1. boron interstitial embedded in the layer of an unsupported 1T-PtSe2 monolayer: dielectric-dependent range-separated hybrid r2SCAN (remark: such values missed their lab check) (+/0) defect level above the top of the valence band 0.69 eV, (+/0) defect level below the bottom of the conduction band 1.78 eV, absolute (+1/0) transition level (vacuum level = 0) -5.75 eV, (0/-) defect level above the top of the valence band 1.76 eV, (0/-) defect level below the bottom of the conduction band 0.71 eV, absolute (0/-1) transition level (vacuum level = 0) -4.68 eV
2. (0001) surface of β-Si3N4 bearing 6.0 NH2 and 6.0 NH per square nanometer, band of the twist of CH2 bonded to two C (mixed with the bend of NH bonded to two Si; the lower in wavenumber of 2 such; one mode per cell) at the reacting site after the step Ru(chd)(CO)3 → Ru(chd)(CO)2* + CO (chd = 1,3-cyclohexadiene), cell area 1.5 nm²: r2SCAN+rVV10 (remark: such values missed their lab check in r2SCAN+rVV10; the product may have lower forms) harmonic vibrational frequency 1191 cm⁻¹
3. reaction Mo((CH3)3CN)2(N(CH3)2)2(NH3)* → Mo((CH3)3CN)2(N(CH3)2)2(NH2)* + H* on Mo/N-terminated β-Mo2N(001): harmonic transition-state theory on r2SCAN+rVV10//rev-vdW-DF2 (remark: the same calculation in rev-vdW-DF2 missed its lab check on barriers; the program warned about an electronic state; a much lower path may exist) base-10 logarithm of the forward reaction rate constant in s⁻¹ at 200 °C -12.2, base-10 logarithm of the forward reaction rate constant in s⁻¹ at 300 °C -7.6, base-10 logarithm of the forward reaction rate constant in s⁻¹ at 400 °C -4.4
4. cadmium-doped GaP (F-43m) with a dopant concentration of 7.7×10²⁰ atoms/cm³ (3.12% of the gallium replaced), periodic charge-neutral doping, pristine r2SCAN lattice constants, SOC not included: TASK on r2SCAN geometries (remark: not checked against measurements) Fermi level position below the VBM in a rigid-band model of the undoped host with the same number of holes 0.229 eV, density of states at the Fermi energy for a rigid-band model of the pristine host with equal hole density 5.2e+21 per eV per cm³
5. GaAs(110) with one OH on each surface Ga atom and one H on each surface As atom, C atom (in C6H18HfN3; bonded to 3 H and N; one of 6 alike) of the adsorbed product of the step O-H* + Hf(NMe2)4 → O-Hf(NMe2)3* + HNMe2, coverage = 0.74/nm2: r2SCAN ΔSCF on r2SCAN+rVV10 geometries (remark: not checked against measurements; the surface is metastable, as it has a lower form; the product may have lower forms) C 1s CLS referenced to C bonded to 3 H and N in free Hf(NMe2)4, average of 8 like atoms -0.81 eV, initial-state contribution to the C 1s core-level binding-energy shift relative to C bonded to 3 H and N in gaseous Hf(NMe2)4, averaged over 8 such atoms 0.29 eV, ΔEFS(C 1s) vs. ⟨C(3 H, N)⟩ over 8 atoms in Hf(NMe2)4(g) -1.10 eV
6. 6-fold site of α-AlF3(01-12), ligand transfer F* + TiCl4 → Cl* + TiFCl3, which hands Cl to a top Al atom (originally bonded to 6 F; already with 1 Cl in place of as many F), 1.92 nm² surface cell: RPBE//r2SCAN+rVV10 (remark: not checked against measurements; the ligand ends on another atom) reaction energy from the separated reactants to the separated products 0.16 eV
7. hexagonal La2O3 in P-3m1, trigonal, C_O, charge 0, spin 1, on the O site with 6 La at a mean 2.73 Å, about C2h symmetry, nucleus: O with 4 La at 2.36 to 2.43 Å, 4.6 Å from the atom with the most spin, mean of 4 alike: PBEsol on HSE06 geometries isotropic part of the ¹⁷O hyperfine tensor -0.43 MHz, ¹⁷O dipolar hyperfine coupling T (A∥ = a_iso + 2T) -0.34 MHz, ¹⁷O CQ -0.52 MHz, atomic spin population (Voronoi partitioning) 0.004 electrons
8. a bilayer of GaSe-type GaInS2 (S-Ga-In-S from the bottom) on SnS2 in AbC BccB stacking, sites lettered from the bottom, anions in capitals, strained to a common lattice: r2SCAN+rVV10 (remark: not checked against measurements) valence band maximum with respect to the top-side vacuum level, at 0.28 of the Γ→K distance -6.806 eV, fraction of the VBM probability density in layer 1 from the bottom 8 %, fraction of the VBM probability density in layer 2 from the bottom 92 %, conduction band edge at M with respect to the vacuum level above the slab -5.631 eV, CBM weight on layer 1 from the bottom 98 %, CBM weight on layer 2 from the bottom 2 %
9. product complex of the gas-phase oxygen transfer MoBr4 + N2O → MoOBr4 + N2, triplet spin state: ωB97M-V//ωB97X-D3(BJ) (remark: not checked against measurements) ΔH(298 K) relative to separated reactants -227.3 kJ/mol
10. amorphous mixed oxide of indium, gallium and zinc in the atomic proportions 1:1:4, O atom (bonded to 1 In and 2 Zn; 2.73 Å from the defect) at interstitial H (charge -1; as a hydroxyl; nearest metals Zn at 2.5 Å, Zn at 2.5 Å, Zn at 2.5 Å, Zn at 2.8 Å and Ga at 3.2 Å): HSE06 on r2SCAN geometries (remark: such values missed their lab check; a learned potential made the glass; it may ionize in a larger cell; metals trap two of the electrons, and in HSE06 such forms are almost never as stable as charge +1) ¹⁷O NMR quadrupolar coupling parameter C_Q 4.16 MHz
11. amorphous In-Ga-Zn oxide (In:Ga:Zn = 3:1:1), O atom (bonded to 2 In, 1 Ga and 1 Zn; 3.76 Å from the defect) at interstitial H (charge +1; as a hydroxyl; nearest metals In at 2.4 Å, Zn at 2.6 Å, In at 2.6 Å, In at 2.9 Å and Ga at 3.0 Å): HSE06 on r2SCAN geometries (remark: such values missed their lab check; a learned potential made the glass) ¹⁷O NMR quadrupolar coupling parameter C_Q -2.21 MHz
12. diamond-cubic Ge in Fd-3m, cubic, (As_Ge + S_Ge) complex, trigonal C_3v center with net charge +1, cell parameters taken from experiment: RPBE ⟨d(S–Ge)⟩ (defect S, 3 neighbors, 64-site cell, 1 k-point) 2.388 Å
13. reaction Cu(hfac)(vtms)(g) + 3/2 (CH3)3CNH2(g) → Cu(s) + 1/2 Hhfac(g) + vtms(g) + 3/2 CH3C(CH2)CH3(g) + 3/2 HCN(g) + CO(g) + 3 HF(g), Hhfac: hexafluoroacetylacetone (enol), hfac: hexafluoroacetylacetonate, vtms: vinyltrimethylsilane, SiC5H12: r2SCAN+rVV10//rev-vdW-DF2 (remark: this method missed its lab check, putting depositions too far uphill) electronic energy change of the reaction, ΔE 4.33 eV, reaction free energy ΔG(T = 200 °C, pi = 1 bar for each gas) -0.81 eV, reaction free energy ΔG(T = 300 °C, pi = 1 bar for each gas) -1.77 eV, reaction free energy ΔG(T = 400 °C, pi = 1 bar for each gas) -2.73 eV
14. amorphous HfO2 surface with 6.7 OH groups per nm², band of the bend of OH bonded to two Hf (the 3rd highest in wavenumber of 4 such; one mode per cell) at the reacting site before the step O-H* + HfCl4 → O-HfCl3* + HCl, cell area 1.2 nm²: DFT (PBEsol) (remark: such values missed their lab check in r2SCAN+rVV10; one small patch, and a learned potential made the glass) harmonic vibrational frequency 745 cm⁻¹
15. hexagonal BN, (C_B + Si_B) complex, at the measured lattice, charge +1, spin 1/2, about C1 symmetry, nucleus: N with 1 C at 1.34 Å, 1 B at 1.48 Å and 1 Si at 1.74 Å, 1.74 Å from the atom with the most spin: hybrid DFT (HSE06) isotropic hyperfine parameter A_iso of ¹⁴N 25.0 MHz, ¹⁴N anisotropic hyperfine constant b (A∥ = a + 2b) 2.34 MHz, ¹⁴N nuclear quadrupole coupling constant 2.32 MHz, EFG asymmetry parameter η 0.88, atomic spin population (Voronoi partitioning) 0.045 electrons, site-projected net spin of s character (PAW sphere) 0.008 electrons
16. bare (110)-oriented molybdenum surface, Al atom (in CH3Al; bonded to C, and to 4 Mo of the surface) of reacted AlMeCl2 (split into CH3Al (on Mo) and 2 × Cl (on Mo)), coverage = 0.89/nm2: PBEsol ΔSCF on r2SCAN+rVV10 geometries (remark: its lab check passed, but had no case like this; its calibration, in a metal, may not carry over; other products may be lower) Al 2p3/2 BE (vs. EF, one-point calibration to experiment) 72.09 eV
17. gaseous BCl3(NMe3), name: trichloro(trimethylamine)boron: binary-encounter-Bethe (BEB) theory on G0W0 levels//ωB97X-D3(BJ) (remark: this method missed its lab check) peak electron-impact total ionization cross section (TICS) 23.5 Å²
18. bare (001) face of tetragonal W2N adopting the β-Mo2N structure, ordered monolayer of the amine C8H19N (R-NH2 → RNH2*, R = octyl): rev-vdW-DF2 (remark: not checked against measurements; the uncoated surface has a lower, rebuilt form; a small difference, which magnifies errors) differential reaction energy per molecule from 3.64 to 5.46 molecules/nm² (negative = favorable) -1.6 eV
19. the gas-phase protolysis Pt(CH3)2(CO)2 + CH3OH → Pt(CH3O)(CH3)(CO)2 + CH4: transition-state theory with Eckart tunneling on ωB97M-V//ωB97X-D3(BJ) (remark: this method missed its lab check on rates) log₁₀ of the rate coefficient in cm³ molecule⁻¹ s⁻¹ at 100 °C in the high-pressure limit -37.7, log₁₀ of the rate coefficient in cm³ molecule⁻¹ s⁻¹ at 200 °C in the high-pressure limit -33.0, log₁₀ of the rate coefficient in cm³ molecule⁻¹ s⁻¹ at 300 °C in the high-pressure limit -29.8, log₁₀ of the rate coefficient in cm³ molecule⁻¹ s⁻¹ at 400 °C in the high-pressure limit -27.4
20. amorphous mixed oxide of indium, gallium and zinc in the atomic proportions 2:3:1, O atom (bonded to 2 In and 1 Ga; 3.60 Å from the defect) at an O vacancy holding two H (charge 0; as two H on metals; the missing O was bonded to 2 In and 1 Ga; nearest metals Ga at 1.8 Å, In at 2.1 Å, In at 2.5 Å, Ga at 3.0 Å and Zn at 3.0 Å): HSE06 on r2SCAN geometries (remark: such values missed their lab check; a learned potential made the glass) ¹⁷O NMR quadrupolar coupling parameter C_Q 5.41 MHz
21. reaction SiH2I2* → SiH2I* + I* on Si-terminated tetragonal MoSi2(112) precovered with 1.8 C6H6 per nm², surface cell area 1.65 nm²: harmonic transition-state theory on optB88-vdW//rev-vdW-DF2 (remark: the same calculation in rev-vdW-DF2 missed its lab check on clean surfaces' barriers) base-10 logarithm of the forward reaction rate constant in s⁻¹ at 200 °C 8.4, base-10 logarithm of the forward reaction rate constant in s⁻¹ at 300 °C 9.1, base-10 logarithm of the forward reaction rate constant in s⁻¹ at 400 °C 9.6, base-10 logarithm of the reaction probability per incident gas molecule at 300 °C, if not blocked by the layer -0.6
22. tetragonal (P42/nmc) HfO2 with Al on 6.25% of the cation sites and H on 3.12% of the anion sites, stress-free, one quasi-random Hf30Al2O62H2 cell: DFT (PBEsol) (remark: the same calculation in r2SCAN+rVV10 missed its lab check; the tetragonal cell is distorted, and is tetragonal only on average; the cell is held, and may deform if free; functionals disagree widely) ⟨ε^S⟩, static relative permittivity 59.1, lowest principal static dielectric constant at constant strain 18.6, intermediate principal static dielectric constant at constant strain 65.0, ε_max^S (static, largest principal value) 93.5
23. tetragonal O3SrTi in I4/mcm, tetragonal, Ag_Ti, overall spin moment 1 μB when the defect charge is -2, 0 μB when it is -3: hybrid DFT (HSE06) (remark: depends on the cell's size; may include a distortion of the host itself; such values missed their lab check) Franck–Condon shift dFC in charge state -2, from the geometry of charge state -3 1.08 eV, S (q = -2, from the q = -3 geometry) 37, effective phonon energy ħΩ in charge state -2, along the -2/-3 configuration coordinate 23 meV, Franck–Condon shift dFC in charge state -3, from the geometry of charge state -2 1.04 eV, S (q = -3, from the q = -2 geometry) 36, effective phonon energy ħΩ in charge state -3, along the -2/-3 configuration coordinate 22 meV
24. hcp Co, V_Co-mediated Pd_Co diffusion, path: the lowest for long-range travel: RPBE (remark: a rival form or path lies close; this method missed its lab check) Em(ΔV/V0 = -1.5%, hydrostatic strain) 0.920 eV, Em(ΔV/V0 = +1.5%, hydrostatic strain) 0.855 eV, diffusion barrier at -2% equibiaxial strain in the (001) plane 0.922 eV, diffusion barrier at +2% equibiaxial strain in the (001) plane 0.833 eV, migration energy at -1% strain under uniaxial stress along [100], most favorable orientation 0.847 eV, migration energy at +1% strain under uniaxial stress along [100], most favorable orientation 0.849 eV
25. TiN(001)/a-Al2O3/TiN(001) MIM structure with 5.2 added oxygen atoms per nm², Ti atom (bonded to 5 N at 1.94 to 2.14 Å and 1 O at 2.17 Å; bonded to the added O; 2.2 Å into the electrode from the electrode's other outer plane) at O on N's site (4.3 Å into the electrode from the electrode's outer plane) in a stack: r2SCAN ΔSCF (remark: atoms' shifts narrowly missed their lab check; one small model of the interface; the stack has a lower, rebuilt form) Fermi-level-referenced Ti 2p3/2 binding energy (calibrated with one measured line) 455.32 eV, Ti 2p BE shift vs. the mean BE inside the defect-free electrode 0.29 eV
26. cubic RuSi in Pm-3m, cubic, vacancy-assisted rhodium migration, Ru-site species + V_Ru pair, chemical-potential range cut off by elemental precipitation or spontaneous vacancies, stability against other compounds not imposed: optB86b-vdW on r2SCAN geometries (remark: the same calculation in r2SCAN missed its lab check; an upper bound; sensitive to the numerical settings; diffusion in real samples may be far faster) activation energy for diffusion including vacancy formation in the ruthenium-rich limit 4.96 eV, activation energy for diffusion including vacancy formation in the silicon-rich limit 4.36 eV
27. amorphous Ga-Zn oxide (Ga:Zn = 1:1), Ga atom (bonded to 4 O; 3.26 Å from the defect) at an O vacancy (charge +2; the missing O was bonded to 2 Ga and 1 Zn; nearest metals Zn at 1.6 Å, Ga at 2.2 Å, Ga at 2.6 Å, Zn at 3.2 Å and Ga at 3.3 Å): DFT (r2SCAN) (remark: such values missed their lab check; a learned potential made the glass; includes a lasting rearrangement of the glass) ⁷¹Ga quadrupolar coupling constant C_Q 22.6 MHz, EFG asymmetry parameter η 0.28
28. amorphous indium-zinc oxide (1:3 In:Zn), O atom (bonded to 1 In and 3 Zn; 3.48 Å from the defect) at interstitial H (charge +1; as a hydroxyl; nearest metals Zn at 2.4 Å, In at 2.5 Å, Zn at 2.5 Å, In at 2.6 Å and Zn at 3.0 Å): HSE06 on r2SCAN geometries (remark: such values missed their lab check; a learned potential made the glass) ¹⁷O NMR quadrupolar coupling parameter C_Q -1.71 MHz
29. wurtzite GaN in P63mc, Mn on Ga's site next to a vacancy of N, net spin 4 μB at charge +1 and 5 μB at charge 0, in a metastable form at charge +1: HISS (remark: such values missed their lab check) vertical emission energy for recombination of a conduction band electron with the defect in charge state +1 2.28 eV, vertical photoionisation energy for electron release from charge state 0 3.62 eV, vertical PL energy, valence band hole captured by the defect at q = 0 0.43 eV, optical ionization energy (vertical) for hole detrapping from charge +1 1.77 eV
30. a C dangling bond (backed by three Si) near the interface of SiO2 on the polar faces of 4H-SiC (model 2), 0.8 Å into the 4H-SiC from interface 2, the C face, (000-1), of 4H-SiC against SiO2, total charge 0, reaction: C• + H2 → C-H + H: hybrid DFT (HSE06) (remark: one path at one site in one model; this method missed its lab check) energy of the reaction-path end point relative to the neutral dangling bond and H2 at infinite separation 0.77 eV, reaction energy from isolated reactants to isolated products 0.11 eV
31. reaction Al(N(CH3)3)* → Al* + N(CH3)3* on Al/Cu-terminated η2-CuAl(001) (axes b < c < a): rev-vdW-DF2 (remark: this method missed its lab check) activation barrier relative to the adsorbed reactant 0.73 eV
32. hexagonal AlN in P6_3mc, hexagonal, PKA on the Al sublattice, one trajectory in a 192-atom wurtzite supercell at 0 K, primary knock-on atom bound to 4 N and given 106 eV of kinetic energy, impulse approx. 3° from [0001] and 3° from aiming at a bonded neighbour, launch line offset 0.1 Å from the N atom 1.9 Å ahead: r2SCAN molecular dynamics number of Al lattice sites left unoccupied 0.00, number of N lattice sites left unoccupied 2, number of displaced atoms remaining (interstitial, off-site or antisite) 4, like-atom replacement count 3, distance between the initial and final positions of the primary knock-on atom (PKA) 3.0 Å